- gas-phase Al(CH3)2Cl + NH2 abstraction product complex before separation into Al(CH2)(CH3)Cl and NH3, doublet: ωB97X-D3(BJ) C–H separation for the bond that undergoes scission in the reaction 3.38 Å, Mayer bond order (MBO) of the C–H bond cleaved during the reaction 0.00, r(N–H) for the bond made in the reaction 1.02 Å, MBO of the N–H bond that forms in the reaction 0.96
- transition state of the gas-phase abstraction Cu(acac)2 + Cl → Cu(CH3C(O)CHC(CH2)O)(acac) + HCl, triplet path; acac: acetylacetonate: ωB97X-D3(BJ) interatomic distance R(C-H) of the cleaving bond 1.31 Å, Mayer bond index of the breaking C···H bond 0.50, interatomic distance R(Cl-H) of the incipient bond 1.52 Å, MBO of the forming Cl–H bond 0.53
- the product complex of the gas-phase abstraction Nb(CH3O)5 + NH2 → Nb(CH3O)4(HCHO) + NH3, doublet: ωB97X-D3(BJ) C–H separation for the bond that undergoes scission in the reaction 2.37 Å, Mayer bond order (MBO) of the C–H bond cleaved during the reaction 0.09, r(N–H) for the bond made in the reaction 1.02 Å, MBO of the N–H bond that forms in the reaction 0.94
- gas-phase Rh(Me-amd)(CO)2 + CH3 -> Rh(CH3NC(CH3)NCH2)(CO)2 + CH4, Me-amd: N,N'-dimethylacetamidinate: ωB97X-D3(BJ) first reactant's reacting C–H bond length 1.10 Å, MBO of the reacting C–H bond in reactant 1 0.96, Hirshfeld charge of Rh in the first reactant 0.22 e, Hirshfeld (stockholder) charge on the carbon atom at the site of reaction in the first reactant -0.07 e
- transition state of the gas-phase abstraction Al(CH3CH(CH3)O)(CH3)2 + H → Al(CH3C(CH3)O)(CH3)2 + H2, doublet path: ωB97X-D3(BJ) interatomic distance R(C-H) of the cleaving bond 1.18 Å, Mayer bond index of the breaking C···H bond 0.75, length of the forming H–H bond 1.34 Å, forming H···H Mayer bond order 0.14
- the transition state of the gas-phase abstraction Rh(EtCp)(CO)2 + NH2 → Rh(cyclo[C(CHCH3)CHCHCHCH])(CO)2 + NH3, doublet path: ωB97X-D3(BJ) interatomic distance R(C-H) of the cleaving bond 1.26 Å, Mayer bond index of the breaking C···H bond 0.59, interatomic distance R(N-H) of the incipient bond 1.35 Å, MBO of the forming N–H bond 0.47
- transition state of the gas-phase oxidative addition Ru(Me-amd)2(CO) + CH4 → RuH(Me-amd)2(CH3)(CO), singlet path, step 2 of 2; Me-amd: N,N'-dimethylacetamidinate: ωB97X-D3(BJ) C–H separation for the bond that undergoes scission in the reaction 2.74 Å, Mayer bond order (MBO) of the C–H bond cleaved during the reaction 0.00, r(Ru–C) for the bond made in the reaction 2.09 Å, MBO of the Ru–C bond that forms in the reaction 1.03, r(Ru–H) for the bond made in the reaction 1.64 Å, MBO of the Ru–H bond that forms in the reaction 0.50
- the gas-phase abstraction Sb(N(CH3)2)3 + NH2 → Sb(CH3NCH2)(N(CH3)2)2 + NH3: ωB97X-D3(BJ) first reactant's reacting C–H bond length 1.11 Å, MBO of the reacting C–H bond in reactant 1 0.95, Hirshfeld charge of Sb in the first reactant 0.45 e, Hirshfeld (stockholder) charge on the carbon atom at the site of reaction in the first reactant -0.08 e
- formation of Al(CH2)(CH3)Cl and HBr from Al(CH3)2Cl and a free Br atom via gas-phase abstraction: ωB97X-D3(BJ) first reactant's reacting C–H bond length 1.10 Å, MBO of the reacting C–H bond in reactant 1 0.93, Hirshfeld charge of Al in the first reactant 0.58 e, Hirshfeld (stockholder) charge on the carbon atom at the site of reaction in the first reactant -0.31 e
- the reactant complex of the gas-phase abstraction Cu(P(CH3)3)(acac) + CH3 → Cu(P(CH2)(CH3)2)(acac) + CH4, doublet; acac: acetylacetonate: ωB97X-D3(BJ) C–H separation for the bond that undergoes scission in the reaction 1.10 Å, Mayer bond order (MBO) of the C–H bond cleaved during the reaction 0.93, r(C–H) for the bond made in the reaction 2.96 Å, MBO of the C–H bond that forms in the reaction 0.00
- transition state of the gas-phase abstraction Pt(MeCp)(CH3)3 + CF3 → Pt(cyclo[C(CH2)CHCHCHCH])(CH3)3 + CHF3, doublet path: ωB97X-D3(BJ) interatomic distance R(C-H) of the cleaving bond 1.28 Å, Mayer bond index of the breaking C···H bond 0.64, interatomic distance R(C-H) of the incipient bond 1.43 Å, MBO of the forming C–H bond 0.41